Simulation summary

F on O's site in amorphous In-Ga-Zn oxide (In:Ga:Zn = 1:2:1), at an O site originally bonded to Ga at 1.84 Å, Ga at 1.93 Å, In at 2.10 Å, Zn at 2.30 Å
functional: r²SCAN
remark: a learned potential made the glass; not checked against measurements; one site in one model; in a larger cell the conduction band may take its electrons
trap depth Ec − Et (+1/-1): -0.56 eV

interstitial O2 molecule in a-InGaO with In:Ga = 2:1, at a site next to a void, relaxing in charge state 0 to triplet O2 with one O–In bond of 2.46 Å and the other O not bonded to any metal
functional: DD-PBE0
remark: a learned potential made the glass; not checked against measurements, and a related check on crystals missed; one site in one model
trap depth Ec − Et (0/-2): 1.43 eV
trap depth Ec − Et (0/-1): 1.73 eV
trap depth Ec − Et (-1/-2): 1.12 eV

N_O in amorphous In-Ga-Zn-O (In:Ga:Zn = 3:1:1), averaged over sites
functional: DD-PBE0
remark: a learned potential made the glass; not checked against measurements, and a related check on crystals missed
trap depth Ec − Et (+1/-1): 0.85 eV
trap level Et − Ev (+1/-1): 2.16 eV

N_O in amorphous In-Ga-Zn-O (In:Ga:Zn = 2:1:2), on the oxygen site formerly bound to zinc at 1.88 Å, gallium at 2.07 Å and indium at 2.16 and 2.34 Å
functional: HISS
remark: a learned potential made the glass; not checked against measurements, and a related check on crystals missed; a single hole may be bound too weakly; one site in one model
trap depth Ec − Et (+1/0): 1.18 eV
trap depth Ec − Et (0/-1): 1.00 eV
trap level Et − Ev (+1/0): 1.97 eV
trap level Et − Ev (0/-1): 2.15 eV

N_O defect in amorphous InGaZnO4 with a low mass density of 5.24 g cm⁻³, at an O site with original Zn–O bonds of 1.99 and 2.00 Å and In–O bonds of 2.05 and 2.16 Å
functional: HSE06 (relaxed in HSE06)
remark: a learned potential made the glass; not checked against measurements, and a related check on crystals missed; the RPA puts such levels lower in energy; one site in one model
trap depth Ec − Et (+1/-1): 0.97 eV

interstitial O in amorphous In-Ga-Zn oxide (In:Ga:Zn = 10:1:1), at a site where it rests at charge 0 as a peroxide ion, with O bonded to Ga at 1.87 Å, In at 2.24 Å, and O bonded to In at 2.21 Å, In at 2.30 Å
functional: HISS
remark: a learned potential made the glass; not checked against measurements, and a related check on crystals missed; one site in one model
trap depth Ec − Et (0/-2): 0.69 eV
trap level Et − Ev (0/-2): 2.29 eV

hydrogen interstitial defect in a-In-Ga-O, In/Ga = 1/1, 180-atom cell, configuration 4
functional: HSE
remark: a learned potential made the glass; not checked against measurements; the RPA puts such levels lower in energy
Ec − E(+1/-1) between the ground-state sites of the two charge states (q = -1: hydride only): -0.87 eV
+1/-1 transition level depth below the conduction band edge, from the global-minimum site of each charge state: -0.28 eV

F_O in amorphous In-Ga-Zn-O (In:Ga:Zn = 3:2:1), threefold O site in the pristine host, with Zn at 2.01 Å and In at 2.04 and 2.10 Å
functional: HSE
remark: a learned potential made the glass; not checked against measurements; one site in one model
trap depth Ec − Et (+1/-1): -0.70 eV

interstitial molecular O2 in amorphous In-Ga-Zn-O with In:Ga:Zn of 4:1:1, site bordering a void, geometry at charge 0: spin-triplet O2, both O atoms without metal bonds
functional: HSE
remark: a learned potential made the glass; not checked against measurements, and a related check on crystals missed; one site in one model
trap depth Ec − Et (0/-2): 0.19 eV
trap depth Ec − Et (0/-1): 0.55 eV
trap depth Ec − Et (-1/-2): -0.18 eV

hydrogen interstitial defect in a-Ga-Zn-O, Ga/Zn = 1/1, 162-atom cell, configuration 2
functional: DD-PBE0
remark: a learned potential made the glass; not checked against measurements; corrected for the glass's own relaxation
Ec − E(+1/-1) between the ground-state sites of the two charge states (q = -1: hydride only): 0.44 eV
+1/-1 transition level depth below the conduction band edge, from the global-minimum site of each charge state: 0.46 eV

V_O in a-In-Ga-Zn-O (In:Ga:Zn = 2:3:1), 174-atom cell, configuration 8
functional: DD-PBE0
remark: a learned potential made the glass; not checked against measurements; corrected for the glass's own relaxation
+2/0 transition level depth below the conduction band edge, from the global-minimum site of each charge state: 0.31 eV

V_O in a-In-Ga-Zn-O (In:Ga:Zn = 5:1:3), 168-atom cell, configuration 4
functional: DD-PBE0
remark: a learned potential made the glass; not checked against measurements; corrected for the glass's own relaxation
+2/0 transition level depth below the conduction band edge, from the global-minimum site of each charge state: -0.15 eV